ωB97M-V//ωB97X-D3(BJ) run on gas-phase ion-pair formation e⁻ + GaMeBr2 → GaMeBr⁺ + Br⁻ + e⁻ (remark: not checked against measurements) finished: thermodynamic threshold energy at 0 K = 7.32 eV
PBE0-D3(BJ)//ωB97X-D3(BJ) run on gas-phase ion-pair formation e⁻ + SiCl2(NMe2)2 → SiCl2(NMe2)⁺ + NMe2⁻ + e⁻ (remark: not checked against measurements) finished: thermodynamic threshold energy at 0 K = 10.29 eV
r2SCAN-D4//ωB97X-D3(BJ) run on electron-impact dissociative attachment of PHCl₂ gas forming PHCl and Cl⁻ (remark: not checked against measurements) finished: thermodynamic threshold energy at 0 K = -0.29 eV
B2GP-PLYP-D3(BJ)//ωB97X-D3(BJ) run on the gas-phase ion-pair formation e⁻ + AsFCl → AsF⁺ + Cl⁻ + e⁻ (remark: not checked against measurements) finished: thermodynamic threshold energy at 0 K = 9.02 eV
r2SCAN-D4//ωB97X-D3(BJ) run on dipolar dissociation (DD) channel e⁻ + AlI₃ → I⁻ + [AlI₂]⁺ + e⁻ (gas phase) (remark: not checked against measurements) finished: thermodynamic threshold energy at 0 K = 7.54 eV
PBE0-D3(BJ)//ωB97X-D3(BJ) run on gas-phase ion-pair formation e⁻ + HfEtCl3 → HfCl3⁻ + C2H5⁺ + e⁻ (remark: not checked against measurements) finished: thermodynamic threshold energy at 0 K = 10.06 eV
CCSD(T)//ωB97X-D3(BJ) run on electron-induced loss of a singly charged chlorine cation from gas-phase C₂Cl₄ leaving neutral CCl₂CCl and 2 free electrons, parent molecule: tetrachloroethylene finished: thermodynamic threshold energy at 0 K = 16.69 eV
r2SCAN-D4//ωB97X-D3(BJ) run on the gas-phase dissociative electron attachment e⁻ + RuF2(CO)4 → RuF(CO)4 + F⁻ (remark: not checked against measurements) finished: thermodynamic threshold energy at 0 K = 0.66 eV
B2GP-PLYP-D3(BJ)//ωB97X-D3(BJ) run on the gas-phase dissociative ionization e⁻ + IrF6 → IrF5⁺ + F + 2 e⁻ (remark: not checked against measurements) finished: thermodynamic threshold energy at 0 K = 15.02 eV
PBE0-D3(BJ)//ωB97X-D3(BJ) run on reaction Sc(SiH₃)Cl₂(g) + e⁻ → Sc(SiH₃)Cl⁻(g) + Cl(g) (remark: not checked against measurements) finished: thermodynamic threshold energy at 0 K = 3.77 eV
ωB97M-V//ωB97X-D3(BJ) run on gas-phase ion-pair formation e⁻ + GeH2MeCl → GeHMeCl⁺ + H⁻ + e⁻ (remark: not checked against measurements) finished: thermodynamic threshold energy at 0 K = 10.10 eV
r2SCAN-D4//ωB97X-D3(BJ) run on the gas-phase dissociative ionization e⁻ + SiMe2(NEtMe) → SiMe(NEtMe) + CH3⁺ + 2 e⁻ (remark: not checked against measurements) finished: thermodynamic threshold energy at 0 K = 12.27 eV
PBE0-D3(BJ)//ωB97X-D3(BJ) run on gas-phase dissociative electron attachment e⁻ + SnCl(NMe2) → Sn(NMe2)⁻ + Cl (remark: not checked against measurements) finished: thermodynamic threshold energy at 0 K = 3.40 eV
PBE0-D3(BJ)//ωB97X-D3(BJ) run on the gas-phase dissociative ionization e⁻ + AlMe2Et → AlMeEt⁺ + CH3 + 2 e⁻ (remark: not checked against measurements) finished: thermodynamic threshold energy at 0 K = 9.50 eV
PBE0-D3(BJ)//ωB97X-D3(BJ) run on gas-phase dissociative ionization e⁻ + SiCl3(OMe) → SiCl3⁺ + OCH3 + 2 e⁻ (remark: not checked against measurements) finished: thermodynamic threshold energy at 0 K = 12.66 eV
r2SCAN-D4//ωB97X-D3(BJ) run on gas-phase dissociative electron attachment e⁻ + BEtCl2 → BEtCl⁻ + Cl (remark: not checked against measurements) finished: thermodynamic threshold energy at 0 K = 4.64 eV